Calculated properties

Mo(PF2) on Mo(110); optB88-vdW//rev-vdW-DF2 (remark: the same calculation in rev-vdW-DF2 missed its lab check; some starts fell apart, so it may be short-lived); formation energy referenced to solid Mo and gas-phase HF, PH3 and H2: -1.59 eV
reaction SiH3SiH* → SiH3* + SiH* on Si-terminated MnP-type RhSi(011) (axes b < a < c); r²SCAN+rVV10//rev-vdW-DF2 (remark: not checked against measurements); reaction energy for separately adsorbed reactants and products: -0.44 eV
Ir(111) with one fcc-bound O atom per four top-layer Ir atoms (2×2 periodicity), C atom (in C5MoO5; bonded to O, and to 3 Ir of the surface) of reacted Mo(CO)6 (split into C5MoO5 (on Ir and O) and CO (on Ir)), adsorbed at a surface density of 0.98 × 10¹⁴ per cm²; PBEsol ΔSCF on r²SCAN+rVV10 geometries (remark: not checked against measurements; other products may be lower); C 1s core-level shift (work function of the adsorbate-free surface added) with respect to C bound to O and Mo in gaseous molybdenum hexacarbonyl: -1.95 eV
cubic diamond (C), yttrium on a lattice site, in the q = -1 charge state; r2SCAN; distance of the yttrium atom from its nominal lattice position: 0.00 Å
ferroelectric orthorhombic HfO2, complex formed by hydrogen in an interstitial position and silicon substituting for hafnium, charge -1, C1 symmetry, atom: the defect's H, with 1 Si as neighbours; r2SCAN; maximum eigenvalue of the atom's 3×3 on-site Hessian block (all other atoms frozen): 27.0 eV/Å²; middle eigenvalue of the on-site force-constant matrix with all other atoms held fixed: 3.26 eV/Å²; on-site IFC (softest axis, other atoms fixed): 2.95 eV/Å²; EZP(H) − EZP(D) in the harmonic approximation: 81 meV
COOH adsorbed on the (0001) face of ruthenium with an existing adlayer of 1.9 EtCp/nm², 1.59 nm² of surface per periodic cell; rev-vdW-DF2 (remark: this method missed its lab check on clean surfaces); ΔE_form with H2O, CH4 and H2 gases as the energy reference: 1.02 eV
SrTiO3 perovskite with 2 H_i and 1 V_Sr per 8 f.u., lowest-energy config. found, stress = 0, SG Pm, pseudocubic a ≤ b ≤ c, single domain, 0 K, const. strain; PBEsol (remark: the same calculation in r2SCAN+rVV10 missed its lab check; the cell is polar, so this may be a frozen ferroelectric's response; omits the quantum motion that keeps real SrTiO3 non-polar); orientationally averaged static dielectric constant: 123; static dielectric constant along a: 117; static dielectric tensor component εbb: 211; static dielectric tensor component εcc: 39.7
tetragonal YNi2P2 [I4/mmm, no. 139], geometry optimized at the r²SCAN level; r²SCAN + Boltzmann transport with a constant relaxation time (remark: this method missed its lab check on Hall coefficients for a constant mean free path); low-field ordinary Hall constant at 295 K for a field applied along the a direction (positive if hole-like): 1.12 ×10⁻¹⁰ m³/C; ordinary part of the weak-field Hall coefficient at 295 K for H//c (RH < 0 if electron-like): 1.75 ×10⁻¹⁰ m³/C; directional mean of the ordinary Hall coefficient for ωcτ ≪ 1 at 295 K (RH < 0 for electrons): 1.33 ×10⁻¹⁰ m³/C
antipolar o-Hf0.5Zr0.5O2 (010) film (Pbca, freestanding, 6 cation layers thick), (hkl) in the 10.0 × 5.2 × 5.1 Å cell setting, Hf/Zr ordered in alternate planes, in-plane εxx = εyy = -1.5%, no adsorbates; r²SCAN on r²SCAN+rVV10 geometries (remark: not checked against measurements); surface energy γ (mean of both faces, relative to the equally strained crystal): 1.90 J/m^2; ΔE vs. unstrained bulk m-phase (P21/c): 554.7 meV per cation; bulk energy change from the unstrained monoclinic (P21/c) phase to the parent crystal at the slab's strain: 67.1 meV per cation; abs(E_vac(top face) − E_vac(bottom face)): 0.21 eV
NH2/NH-terminated β-Si3N4(0001) (6.0 NH2 nm⁻², 6.0 NH nm⁻²), band of the antisymmetric N-H stretch of weakly hydrogen-bonded NH2 bonded to Si (2 modes per cell) at the reacting site before the step N-H* + SiMe2(NMe2)2 → N-SiMe(NMe2)2* + CH4, cell covering 1.5 square nanometres; PBEsol; average bond length for the stretching mode: 1.023 Å
amorphous InGaZnO4 generated with a cooling rate of 3 K/ps, O atom (bonded to 3 In and 1 Ga at 1.95 to 2.34 Å), no defects, quench #7; LAK on r²SCAN geometries (remark: such values missed their lab check; a learned potential made the glass); electric quadrupole coupling constant C_Q of the O-17 nucleus: -2.58 MHz
Cu2O(100) with 5.6 bridging OH per nm² (a model of copper's native oxide), carrying the product of Mo(CO)6 → Mo(CO)5* + CO, reaction Mo(CO)5* + H2 → Mo(CO)4(H2)* + CO, 1.43 nm² periodic slab, gas held at 10 Pa; transition-state theory on HSE06-D3(BJ)//r²SCAN+rVV10 (remark: not checked against measurements; a lower path may exist; the ligand could probably leave far faster unaided); log10 k_fwd (k_fwd in s⁻¹, adsorbed reactant) at 250 °C: -0.3
reaction CoCl* → Co* + Cl* on Co/Si-terminated CoSi(100) precovered with 15.4 Si per nm², 1.17 nm² of surface per periodic cell; r²SCAN+rVV10//rev-vdW-DF2 (remark: this method puts whole depositions too far uphill; the surface itself rearranges; the layer rearranges into a higher form than its reference, and a lower one may exist; the slab's lower magnetic state isn't used); reaction energy for separately adsorbed reactants and products: -1.28 eV
pristine GaP(110), reaction AsH3(g) → AsH2* + H* (dissociative adsorption; AsH2 goes to the Ga atom and H to the P atom) at two bonded surface atoms (bare Ga and bare P), calculated in a cell of 1.25 square nanometers; HSE06-D3(BJ)//r²SCAN+rVV10 (remark: its k-points omit Γ, so the gap may be too wide); calculated gap between the highest occupied and lowest unoccupied levels of the unreacted thin slab (surface states included): 2.34 eV; pre-reaction HOMO level of the slab relative to E_vac: -6.03 eV; slab ε_LUMO referenced to the vacuum level (before reaction): -3.69 eV; calculated thin-slab Eg at the TS including surface states: 2.40 eV; calculated band gap of the thin slab with adsorbed products (surface states included): 2.38 eV
wurtzite GaN with Y on 33.3% of the cation sites, (0001) film at -2% biaxial strain, one quasi-random Ga32Y16N48 cell; LDA (remark: not checked against measurements); a-axis lattice parameter: 3.300 Å; unit-cell edge c: 5.364 Å
pristine NiAl(110), Si atom (bonded to 4 F, and to Ni of the surface) of intact adsorbed SiF4, adsorbed at a surface density of 1.08 × 10¹⁴ per cm²; RPBE ΔSCF on r²SCAN+rVV10 geometries (remark: its lab check passed, but had no case like this; partly dissociated, with a bond stretched by over 18%); Si 2p3/2 binding energy (referenced to the Fermi level, calibrated to one measured line): 102.01 eV
BPSG dielectric containing three boron and two phosphorus atoms per 14 silicon atoms (represented by Si28B6P4O75), reaction B-O + H2O → B-OH + H-O of one molecule with one B-O bond, single representative site, bond length 1.37 Å, bond angle 138° at the leaving O, nearest neighbors 3 O for the attacked B and 1 B and 1 Si for the leaving O; transition-state theory on r²SCAN+rVV10 (remark: not checked against measurements; the glass is a bond-switching model; no tunnelling or back reaction); log10 of the pre-exponential factor in s⁻¹ at 900 °C, including the zero-point contribution: 12.4
hexagonal GaN (P63mc) in which Zn substitutes for 2.08% of the Ga (dopant concentration 9.2×10²⁰ cm⁻³), neutral dopants in a periodic supercell, undoped r2SCAN lattice parameters, without SOC; TASK on r²SCAN geometries (remark: not checked against measurements); number of free holes per dopant atom: 1
α-GeSe [Pnma, no. 62], copper substituting for germanium; r²SCAN+rVV10 with HSE06 band edges (remark: this method missed its lab check); highest stable charge q: 0.00 e; lower limit of the stable charge states: -1 e
ionizing electron–GaH2(NH2) collision in the gas phase that yields the GaH2 cation, a neutral NH2 fragment and 2 free electrons; CCSD(T)//ωB97X-D3(BJ) (remark: not checked against measurements); minimum energy thermochemically required for the reaction at 0 K: 11.04 eV
CH3NCH2 adsorbed at the (011) face of PtSi with Si termination (axis convention b < a < c); detailed balance with unit sticking on RPBE//rev-vdW-DF2 (remark: the same calculation in rev-vdW-DF2 missed its lab check on binding energies); desorption rate constant at 200 °C, log10(k/s⁻¹): 4.3; desorption rate constant at 300 °C, log10(k/s⁻¹): 6.6; desorption rate constant at 400 °C, log10(k/s⁻¹): 8.1
c-In2O3, silicon in an interstitial position; DD-RSH-CAM (remark: this charge state isn't settled); d_min(Si–O), q = +4: 1.60 Å
gaseous Mo(CO)(PF3), name: carbonyl(trifluorophosphine)molybdenum; r²SCAN-D4//ωB97X-D3(BJ) (remark: not checked against measurements; a ground state's spin is unsure); vertical ionisation energy (VIE): 7.65 eV; adiabatic ionization energy: 7.15 eV; electron affinity at the fixed neutral geometry: 1.20 eV; EA (adiabatic): 1.61 eV
reaction C2H2* → 2 CH* on Si-terminated C54-TiSi2(111); optB88-vdW//rev-vdW-DF2 (remark: not checked against measurements); reaction energy for separately adsorbed reactants and products: 0.25 eV